Calculated properties

Crystal & Symmetry & Method & Result \\
\hline
Ruddlesden-Popper strontium orthotitanate & - & r²SCAN with HSE06 band edges & p-type Fermi-level pinning energy relative to the valence band maximum 0.89 eV; depth of the n-type pinning level below E$_{C}$ -1.47 eV \\
ordered Ga$_{0.75}$Al$_{0.25}$N & P$\bar{4}$3m & r²SCAN with HSE06 band edges & p-type Fermi-level pinning energy relative to the valence band maximum 0.18 eV; depth of the n-type pinning level below E$_{C}$ -1.17 eV \\
calcium pyrotantalate & C2/m & r²SCAN with HSE06 band edges & p-type Fermi-level pinning energy relative to the valence band maximum 1.70 eV \\
half-Heusler ScPdSb & - & r²SCAN with HSE06 band edges & p-type Fermi-level pinning energy relative to the valence band maximum -1.35 eV; depth of the n-type pinning level below E$_{C}$ -0.54 eV \\
copper cadmium germanium selenide & Pmn2$_{1}$ & r²SCAN with HSE06 band edges & p-type Fermi-level pinning energy relative to the valence band maximum 0.11 eV; depth of the n-type pinning level below E$_{C}$ 0.25 eV \\
Cu2InGaS4 & I-4 & r²SCAN with HSE06 band edges & p-type Fermi-level pinning energy relative to the valence band maximum -0.17 eV; depth of the n-type pinning level below E$_{C}$ 0.20 eV \\
monoclinic yttrium oxide & C2/m & r²SCAN with HSE06 band edges & p-type Fermi-level pinning energy relative to the valence band maximum 1.07 eV \\
CdInPS & R3m & r²SCAN+rVV10 with HSE06 band edges & p-type Fermi-level pinning energy relative to the valence band maximum 0.44 eV; depth of the n-type pinning level below E$_{C}$ -0.36 eV \\
ordered MgSn$_{0.5}$Si$_{0.5}$P$_{2}$ & I$\bar{4}$ & r²SCAN with HSE06 band edges & p-type Fermi-level pinning energy relative to the valence band maximum 0.75 eV; depth of the n-type pinning level below E$_{C}$ 0.27 eV \\
marcasite ruthenium diphosphide & - & r²SCAN with HSE06 band edges & p-type Fermi-level pinning energy relative to the valence band maximum -0.53 eV; depth of the n-type pinning level below E$_{C}$ -1.14 eV \\
ordered MgSiAs$_{0.5}$P$_{1.5}$ & C2 & r²SCAN with HSE06 band edges & p-type Fermi-level pinning energy relative to the valence band maximum 0.30 eV; depth of the n-type pinning level below E$_{C}$ -0.25 eV \\
orthorhombic Sb2Se3 & Pnma & r²SCAN+rVV10 with HSE06 band edges & p-type Fermi-level pinning energy relative to the valence band maximum 0.09 eV; depth of the n-type pinning level below E$_{C}$ 0.33 eV \\